Calculations on HgMgTe<sub>2</sub> [P3m1, trigonal] with DFT (r2SCAN) yield a mean atomic volume of 34.7 Å3/atom.